AlGa2InSe6 in Cm, #8 was studied in MACE-MPA-0 (machine-learned potential), where its energy of formation equals -0.57 eV per atom.
In5N8Y3 in Cmm2, #35 (+2.4% (001) biaxial strain, out-of-plane dimension fixed) was studied in LDA, where its mean distance to the nearest neighbour equals 2.335 Å, its shortest distance from N to its first shell of neighbours equals 2.275 Å and its longest distance from N to its first shell of neighbours equals 2.478 Å.
FePd in R-3m (-1% biaxial strain in the (10-10) plane) was studied in PBE, where its volume equals 13.9 Å³ per atom.
TiW2 in I4/mmm, #139 was studied in PBE, where its volume equals 16.1 Å³ per atom.
Within PBE+D3(BJ), Al3As2P in P3m1, #156 (+1% biaxial strain parallel to (0001)) is found to have a calculated smallest direct gap of 2.092 eV.
Mo2SeTe3 in P-3m1, #164 (P-3m1-ordered, unlike-pair fraction 20%) was studied in rev-vdW-DF2, where its volume equals 24.3 Å³ per atom.
Pd3Bi2AlI2 in I-4m2 (at 1.5 GPa) was studied in PBE+D3(BJ), where its density of states within about 0.2 eV of the Fermi level equals 0.367 states/eV per atom.
Within MACE-MPA-0 (machine-learned potential), Al2Fe5Ga3 in C2/m, #12 (remark: without LO-TO splitting) is found to have a top optical phonon of 296 cm⁻¹.
K3NbO8 in I-42m, #121 (-1% biaxial strain parallel to (110)) was studied in PBEsol, where its calculated smallest direct gap equals 2.950 eV.
Within r2SCAN, HfLaLiO6Zr in I-4, #82 (remark: doubtful) is found to have a mean electron mass of 1.03 electron masses.
A sheet of Cl2Ni was studied in PBE, where its ionization potential equals 6.63 eV.
A sheet of GaTe (+1.5% in-plane biaxial strain) was studied in SevenNet-l3i5+D3(BJ) (machine-learned potential) (remark: without LO-TO splitting), where its top optical phonon equals 256 cm⁻¹.